[r²SCAN+D4] KRb3Ag2Sb2 in Pm: hole effective mass (harmonic mean over directions) = 2.116 mₑ
[TASK] Rh4Bi4SeS3 in R3: hole effective mass (harmonic mean over directions) = 0.356 mₑ
[GGA-PBEsol] ordered Zr0.75Ti0.25Se2 in Cm (remark: doubtful: the gap is so narrow that the bands may be inverted): hole effective mass (harmonic mean over directions) = 0.242 mₑ
[mBEEF] K2NaInI4 in P2/m: hole effective mass (harmonic mean over directions) = 1.337 mₑ